Calculated properties

BiSn₃Ni₁₂ (P4/mmm), Zn substitutional on Ni (site 3 of 5), 4.17% Zn by DFT-r2SCAN => density of electronic states g(E) within roughly 0.4 eV on either side of the Fermi level 0.627 states/eV per atom